1. Ta4N3 in I4/mmm, neutral nitrogen vacancy, minimum over inequivalent N sites, μ_N from pure N: RPBE on rescaled r²SCAN geometries (remark: not checked against measurements) E_f 1.22 eV
2. MoSi2 in I4/mmm, neutral Mo vacancy, removed Mo referred to the pure element: r²SCAN+rVV10 on rescaled r²SCAN geometries (remark: not checked against measurements; vacancy energies converge slowly with the cell's size in this crystal) E_f 4.09 eV